DFT results

Within rev-vdW-DF2//r2SCAN+rVV10, a full inhibitor layer of FC6H4NH2 (bound by FC6H4NH2 → C6H5NF* + H*, opening a bond of the surface) on methylated amorphous SiO2 (a model of SiOCH), with 2.8 Si-CH3 and 1.4 OH per nm² (1.45 nm² cell, 3.4 molecules per nm²) (remark: r2SCAN+rVV10 missed its lab check on layers' densities and losses; one patch of a glass that a learned potential made; the slab may have a lower form; this layer may not form) is found to have a mean reaction energy per molecule of -0.47 eV and a reaction energy for returning the most weakly bound molecule to the layer of -0.29 eV.